Computed values

When Cd6As (space group P4/mmm) is calculated with r²SCAN+rVV10, for the best-conducting or the mean polarisation, the energy of the lowest plasmon for the best-conducting or the mean polarisation is 8.80 eV.